Computed values

When an O atom (bonded to 2 In and 2 Zn at 1.88 to 2.27 Å) in reduced-density amorphous InGaZnO$_{4}$ (ρ = 5.24 g cm⁻³) (quenched sample no. 5, free of defects) is calculated with LAK on r²SCAN geometries (remark: such values missed their lab check; a learned potential made the glass), the quadrupole coupling C_Q of ¹⁷O is -0.63 MHz.